First-principles data

compound, symmetry, system, method, remark, result
Ir2GeSi, P21/m, -, DFT (r2SCAN), -, density of states N(E) averaged over approximately EF ± 0.2 eV 0.479 states/eV per atom
Pt2SSe3, P3m1, -, rev-vdW-DF2, doubtful, density of states N(E) averaged over approximately EF ± 0.2 eV 0.195 states/eV per atom
MnFeCoNi, Pmmm, -, DFT-PBE, -, density of states N(E) averaged over approximately EF ± 0.2 eV 0.943 states/eV per atom; spin polarisation of the electronic states near the Fermi level -60.84 %; largest local spin magnetic moment μ_spin 3.178 μB
fcc Ca, Fm-3m, at 8 GPa, DFT (LDA), doubtful, density of states N(E) averaged over approximately EF ± 0.2 eV 0.821 states/eV per atom